Calculated properties

## CsTiPt₅Pb₂ [P4/mmm], (001) facet
r2SCAN+rVV10 results
γ_surf: 0.38 J/m²

## α-tungsten carbide, (10-11) facet
r2SCAN+rVV10 results
γ_surf: 4.45 J/m²
experiment: WC (P-6m2): mean surface energy = 2.8 J/m²

## ReIr [Pmma], (011) facet
DFT (PBE) results
γ_surf: 3.20 J/m²

## rock-salt yttrium phosphide [Fm-3m], (100) facet
r2SCAN+rVV10 results
γ_surf: 0.97 J/m²